First-principles data

K3BAs2 (space group C2/c, monoclinic) / HISS / computed Eg (direct) 2.610 eV
MoSi2-type Ti2Pd (space group I4/mmm, tetragonal), Bi-for-Pd substitution, 1-in-9 replacement / DFT (PBEsol) (remark: doubtful) / energy of substitution 1.67 eV
Cr3Se4 (space group P-1, triclinic), vanadium-for-Cr substitution (site 1 of 2), 1-in-12 replacement / DFT (r2SCAN) / energy of substitution -0.72 eV
Ti3Al7 (space group C2/m, monoclinic), (110)-oriented surface, 7.5 Å slab / r2SCAN+rVV10 / density of states N(E) averaged over approximately EF ± 0.2 eV 0.466 states/eV per atom
Pb2ZnO2Cl2 (space group C2/m), sheet, 2 layers / TASK / ionization potential (IP) 5.78 eV
CuSnBi (space group F-43m, cubic), neutral antisite Bi on the Cu sublattice, 24-atom cell, chemical potentials of the pure elements / PBEsol+SOC (remark: doubtful: it includes the strain energy of another functional's geometry) / ΔEf 1.17 eV
ZrNiGe (space group P4/nmm), (100) surface, 13.3 Å film / hybrid DFT (HSE06) / density of states N(E) averaged over approximately EF ± 0.2 eV 0.507 states/eV per atom
BaAuZnIn (space group R3m, rhombohedral), Ge-for-In substitution, 1-in-8 replacement / DFT (PBEsol) / density of states N(E) averaged over approximately EF ± 0.4 eV 0.628 states/eV per atom
Ta2Co (space group I4/mcm, tetragonal), (100)-oriented surface, 6.1 Å slab / DFT (PBEsol) / surface formation energy 3.25 J/m^2
ZrTiSnS6 (space group R3) / PET-OMat-S (machine-learned potential) (remark: doubtful: it includes the strain energy of another functional's geometry) / ΔHf -1.00 eV atom⁻¹
BaMgCu2 (space group R-3m, rhombohedral), (11-20)-oriented surface, 9.0 Å slab / DFT (PBEsol) / work function φ 3.03 eV
BeAg2SnS4 (space group I-4, tetragonal) / MS0 / CBM effective mass 0.21 m_0
CaAg2SiSe4 (space group I222, orthorhombic) / hybrid DFT (HSE06) / computed Eg (direct) 1.626 eV
Ca2SnTe3 (space group P-3m1, trigonal), (11-20)-oriented surface, 13.4 Å slab / optB86b-vdW / computed energy gap 1.18 eV
Cu2O (space group Pn-3m), (311) surface, 5.1 Å film / HISS / computed energy gap 2.53 eV [observed: bulk Cu2O (Pn-3m): band gap 2.2 eV (direct)]
MgCu5O8 (space group I-4m2, tetragonal), Ag-for-Cu substitution (4-fold site), 1-in-10 replacement / N12 (remark: not the ground state; doubtful: it includes the strain energy of another functional's geometry) / energy of substitution 1.27 eV
YLuO3 (space group R-3, rhombohedral), (0001)-oriented surface, 9.9 Å slab / GAM (remark: doubtful: it includes the strain energy of another functional's geometry) / surface formation energy 1.34 J/m^2
CdCoC2O6 (space group R-3, rhombohedral), neutral Co vacancy, 40 atoms per supercell / hybrid DFT (HSE06) (remark: doubtful) / computed largest spacing between adjacent energy levels near the Fermi level 1.700 eV
VPt2Pd6 (space group Fmmm), Co substituting for Pt, 1 in 6 / DFT (PBEsol) / density of states N(E) averaged over approximately EF ± 0.4 eV 1.010 states/eV per atom / spin polarization near the Fermi level -13.34 % / total spin moment per cell 2.474 Bohr magnetons / largest local magnetic moment (spin contribution) 1.917 Bohr magnetons
CdHg2Se3 (space group Cc, monoclinic) / DFT (r2SCAN) / lattice parameter a 7.551 Å / unit-cell edge length b 13.08 Å / lattice parameter c 7.557 Å
ZrS2Br2, nanosheet / HISS / conduction band minimum below the vacuum level 4.27 eV
Ta2Nb3Te4 (space group Cm, monoclinic) / DFT (PBEsol) (remark: doubtful: the cell and its end members may not have kept one structure) / excess enthalpy over a mechanical mixture of I4/m Nb5Te4 and I4/m Ta5Te4 10.74 meV per atom
Ta3B2 (space group P4/mbm, tetragonal), (101)-oriented surface, 5.8 Å slab / hybrid DFT (HSE06) / computed energy gap 0.00 eV
Rh5CoAl4 (space group P4/mmm) / PET-OMat-S (machine-learned potential) / volume 13.4 Å³ per atom
RuRh3Al4 (space group Pmmm, orthorhombic), neutral antisite Ru on the Rh sublattice (site 1 of 2), 32 atoms per supercell / DFT (r2SCAN) / density of states N(E) averaged over approximately EF ± 0.4 eV 0.218 states/eV per atom
CaAuSb (space group P6_3mc, hexagonal), (10-10)-oriented surface, 16.1 Å slab / DFT (r2SCAN) / ionization potential (IP) 4.06 eV
SrGd2Al2O7 (space group I4/mmm, tetragonal), neutral Al vacancy, 48 atoms per supercell / DFT (PBEsol) / computed largest spacing between adjacent energy levels near the Fermi level 2.661 eV / computed highest occupied to lowest unoccupied eigenvalue gap 0.000 eV
BeCd4SSe4 (space group R3m), neutral Se vacancy (site 3 of 4), 40-atom cell, from the pure elements / TM (remark: doubtful: it includes the strain energy of another functional's geometry) / ΔEf 2.49 eV
IrCo4Ni3 (space group P3m1, trigonal) / MACE-MPA-0 (machine-learned potential) / incompressibility 226 GPa
InAl3P3As (space group C2), neutral P-on-As antisite, 48-atom cell, from the pure elements / DFT (PBEsol) / ΔEf -0.31 eV
MgCdSSe (space group Pmn21), (110) surface, 10.8 Å film / DFT (PBEsol) / ionization potential (IP) 6.08 eV
Sc2Ni6Si (space group P-3m1, trigonal), (0001)-oriented surface, 10.6 Å slab / DFT (PBEsol) / surface formation energy 1.81 J/m^2